Simulation summary

1. AlAsO4 (space group P3121), holes: HSE06 + SOC (remark: The holes are so heavy that they may hop rather than move in bands, which the calculation assumes) Seebeck coefficient at 300 K (doping 1e+18 per cm³) 786 μV/K, Seebeck coefficient at 300 K (doping 1e+19 per cm³) 588 μV/K, Seebeck coefficient at 300 K (doping 1e+20 per cm³) 390 μV/K, Seebeck coefficient at 300 K (doping 1e+21 per cm³) 193 μV/K
2. TaOI2 (space group C2/m): r²SCAN+rVV10 rms displacement at 298 K (I, a) 0.105 Å, rms displacement at 298 K (I, b) 0.108 Å, rms displacement at 298 K (I, c) 0.095 Å